{"formula": "Lu2AsPO8", "sg": "I-4m2", "xc": "HLE16", "hole mass (harmonic mean over directions) [m_e]": 4.736}
{"formula": "ordered Cd0.2Mg0.6Zn0.2S0.2Te0.8", "sg": "Cm", "xc": "PBEsol", "hole mass (harmonic mean over directions) [m_e]": 0.487, "shear modulus (Hill average) [GPa]": 14.65, "Young's modulus (Hill average) [GPa]": 39.42, "highest zone-centre vibration of the computed cell [cm⁻¹]": 339.7, "energy of mixing from CdZn4STe4 and CdMg4STe4 in the Imm2 structure [meV/atom]": 0.597, "Poisson's ratio (Hill average)": 0.346}
{"formula": "CsKPH", "sg": "P3m1", "xc": "r2SCAN", "hole mass (harmonic mean over directions) [m_e]": 1.670}
{"formula": "ZrPt2SSe5", "sg": "Cm", "xc": "r2SCAN+rVV10", "hole mass (harmonic mean over directions) [m_e]": 0.583}
{"formula": "Tl3NbO4", "sg": "Imm2", "xc": "r2SCAN", "hole mass (harmonic mean over directions) [m_e]": 0.996}
{"formula": "NaHgSbO4", "sg": "I-4", "xc": "PBEsol", "remark": "doubtful", "hole mass (harmonic mean over directions) [m_e]": 5.750}
{"formula": "Cs3SeO4F", "sg": "P-43m", "xc": "HLE16", "remark": "doubtful", "hole mass (harmonic mean over directions) [m_e]": 5.037}
{"formula": "BeHg2Se3", "sg": "Cmc21", "xc": "r2SCAN", "hole mass (harmonic mean over directions) [m_e]": 0.206, "highest zone-centre vibration of the computed cell [cm⁻¹]": 471.1}
{"formula": "ordered In0.75Al0.25P0.75Sb0.25", "sg": "Cm", "xc": "r2SCAN", "hole mass (harmonic mean over directions) [m_e]": 0.170}
{"formula": "CaZrO3", "sg": "R3c", "xc": "LDA", "remark": "doubtful", "hole mass (harmonic mean over directions) [m_e]": 1.939}
{"formula": "ZnAl2Se3Te", "sg": "P1", "xc": "r2SCAN", "remark": "doubtful", "hole mass (harmonic mean over directions) [m_e]": 0.909}
{"formula": "Hg3PbSe4", "sg": "P-43m", "xc": "r2SCAN+rVV10+SOC", "hole mass (harmonic mean over directions) [m_e]": 1.195, "energy of mixing from HgSe and PbSe in the F-43m structure [meV/atom]": 32.47}
{"formula": "K2AcYSe4", "sg": "P2/m", "xc": "PBEsol", "hole mass (harmonic mean over directions) [m_e]": 0.503, "shear modulus (Hill average) [GPa]": 21.39, "Young's modulus (Hill average) [GPa]": 53.36, "Poisson's ratio (Hill average)": 0.247, "longitudinal speed of sound in a polycrystal [km/s]": 3.651}
{"formula": "SrIn2P2", "sg": "R-3m", "xc": "TASK", "hole mass (harmonic mean over directions) [m_e]": 0.211}
{"formula": "AuSbO4", "sg": "I-4", "xc": "PBEsol", "hole mass (harmonic mean over directions) [m_e]": 2.285, "elastic constant C11 [GPa]": 114.9, "elastic constant C12 [GPa]": -26.76, "elastic constant C13 [GPa]": 32.80, "elastic constant C33 [GPa]": 43.08}
{"formula": "AuAlSe2", "sg": "R-3m", "xc": "PBEsol", "hole mass (harmonic mean over directions) [m_e]": 0.486}
{"formula": "PdO2", "sg": "R-3m", "xc": "r2SCAN+rVV10", "remark": "doubtful", "hole mass (harmonic mean over directions) [m_e]": 3.303}
{"formula": "Ba2AsTaO6", "sg": "Fm-3m", "xc": "TASK", "hole mass (harmonic mean over directions) [m_e]": 0.321}
{"formula": "ordered Sc0.25In0.5Al0.25N", "sg": "C2/m", "xc": "mBJ", "hole mass (harmonic mean over directions) [m_e]": 0.587}
{"formula": "Cd4MgSeTe4", "sg": "R3m", "xc": "r2SCAN", "hole mass (harmonic mean over directions) [m_e]": 0.276}
{"formula": "Na2NbO3F", "sg": "I4mm", "xc": "vdW-DF3-opt1", "hole mass (harmonic mean over directions) [m_e]": 1.645}
{"formula": "Sn4S5Se3", "sg": "P3m1", "xc": "rVV10", "hole mass (harmonic mean over directions) [m_e]": 0.698}
{"formula": "ordered In0.25Al0.75As0.25Sb0.75", "sg": "R3m", "xc": "PBEsol", "hole mass (harmonic mean over directions) [m_e]": 0.121, "shear modulus (Hill average) [GPa]": 28.30, "Young's modulus (Hill average) [GPa]": 72.28, "elastic constant C11 [GPa]": 97.19, "elastic constant C12 [GPa]": 35.25}
{"formula": "BaAl2PbO6", "sg": "R-3", "xc": "mTASK", "hole mass (harmonic mean over directions) [m_e]": 1.563}
{"formula": "BaAl2Se4", "sg": "Ama2", "xc": "PBEsol", "hole mass (harmonic mean over directions) [m_e]": 0.568}
{"formula": "LiK2BiBr6", "sg": "R3", "xc": "r2SCAN", "hole mass (harmonic mean over directions) [m_e]": 1.980, "shear modulus (Hill average) [GPa]": 4.93, "Young's modulus (Hill average) [GPa]": 13.47, "elastic constant C11 [GPa]": 29.59, "elastic constant C12 [GPa]": 18.20}
{"formula": "LiZnAs", "sg": "P63/mmc", "xc": "PBEsol", "hole mass (harmonic mean over directions) [m_e]": 0.157, "shear modulus (Hill average) [GPa]": 22.77, "Young's modulus (Hill average) [GPa]": 58.46, "elastic constant C11 [GPa]": 142.2, "elastic constant C12 [GPa]": 76.08}
{"formula": "Y4Se3S3", "sg": "Pmc21", "xc": "TM", "hole mass (harmonic mean over directions) [m_e]": 0.959}
{"formula": "Ca2Na2SeTeF2", "sg": "P4mm", "xc": "LDA", "hole mass (harmonic mean over directions) [m_e]": 0.641}
{"formula": "Lu2TiO5", "sg": "C2/c", "xc": "r2SCAN+rVV10", "remark": "doubtful", "hole mass (harmonic mean over directions) [m_e]": 3.526}
{"formula": "Ba3Hf2ZrO9", "sg": "P-3m1", "xc": "PBEsol", "remark": "doubtful", "hole mass (harmonic mean over directions) [m_e]": 1.232}
{"formula": "AuLiCuPSe4", "sg": "I-4", "xc": "HSE06", "hole mass (harmonic mean over directions) [m_e]": 0.843}